FeTe [No. 194] by PBEsol (remark: without LO-TO splitting) -> top optical phonon 207 cm⁻¹
Au2Pd2Mo [No. 164] by r2SCAN (remark: without LO-TO splitting) -> top optical phonon 228 cm⁻¹
ZnLiRbS2 [No. 15], +1.5% biaxial strain in the (100) plane by PBEsol (remark: without LO-TO splitting) -> top optical phonon 369 cm⁻¹
AlB2-type ScB2, +3% uniaxial strain along [0001] by rVV10 (remark: without LO-TO splitting) -> top optical phonon 751 cm⁻¹
MgCu2-type Ni2Y, on the lattice of CmNi2 by r2SCAN (remark: without LO-TO splitting) -> top optical phonon 246 cm⁻¹
RhPt [No. 166] by LDA (remark: without LO-TO splitting) -> top optical phonon 236 cm⁻¹
gamma-GaSe [R3m] by rev-vdW-DF2 (remark: without LO-TO splitting) -> top optical phonon 297 cm⁻¹ [experimental value: highest zone-centre phonon = 307.4 cm⁻¹ (γ, single crystal, 298 K, A1 mode, Raman scattering)]
W2SO5 [No. 99], +1.5% biaxial strain in the (110) plane by MACE-MPA-0 (machine-learned potential) (remark: doubtful: it relaxed to a cell whose proportions differ from the given one's by over 8%; without LO-TO splitting) -> top optical phonon 1001 cm⁻¹